Within PET-MAD-S 1.6 (machine-learned potential), Tl2LiIrCl6 [I4/m] is found to have a K_0 of 28 GPa.

Within GGA-PBEsol, Ga3BN2P2 [Pm] is found to have a θ_D from the mean sound velocity of 580.0 K.

Within GGA-PBEsol, hexagonal diamond Si [P63/mmc] (-0.75% biaxial strain in the (0001) plane) is found to have an energy relative to the unstrained structure of 1.656 meV atom⁻¹ and a direction-averaged in-plane stress σ_ip (positive for tension) of -1.731 GPa.

Within HSE, monoclinic CdZnSr₄As₄ [Cm, #8] (in the Ca₄ZnCdAs₄ lattice) is found to have a theoretical VBM–CBM gap of 1.4 eV.

orthorhombic Al₃Ga₂As₃Sb₂ [Imm2, #44] (biaxial ε_∥ = -1.5%, (001) plane) was studied in MACE-MPA-0+D3(BJ) (machine-learned potential) (remark: without LO-TO splitting), where its highest phonon wavenumber at q = 0 (without LO–TO splitting) equals 348 cm-1.

chalcopyrite zinc silicon arsenide [I4̄2d, #122] (external pressure of 0.5 GPa) was studied in PBEsol+D3(BJ), where its theoretical E_g (direct) equals 1.062 eV. Experiment gives ZnSiAs2 (chalcopyrite, I-42d) at ambient pressure a smallest direct gap of 2.12 eV (300 K, A transition, pseudodirect material).

BeMgSn2As4 [I-42m] was studied in HSE, where its volume per atom equals 25 A^3/atom.

Within GGA-PBEsol, tetragonal CuHfSrAs₂ [I4̄m2, #119] is found to have a theoretical VBM–CBM gap of 0.0 eV.